Computed values

Calculations on a complex of a nitrogen monovacancy and germanium replacing silicon in β-Si<sub>3</sub>N<sub>4</sub> (3-coordinate N site, mean N–Si bond length 1.74 Å, spin-only moments 1 μB (charge -2) and 0 μB (charge -3), charge -2 in a higher-lying local minimum) with DD-r2SCAN (remark: it has rearranged away from the named sites; such values missed their lab check) yield a ΔE<sub>rel</sub> at q = -2, initial geometry q = -3 of 1.09 eV, a S<sub>HR</sub> in charge state -2, from the geometry of charge state -3 of 28, a 1D effective phonon energy ħΩ, charge -2, -2/-3 CCD of 33 meV, a ΔE<sub>rel</sub> at q = -3, initial geometry q = -2 of 1.15 eV, a S<sub>HR</sub> in charge state -3, from the geometry of charge state -2 of 29 and a 1D effective phonon energy ħΩ, charge -3, -2/-3 CCD of 34 meV.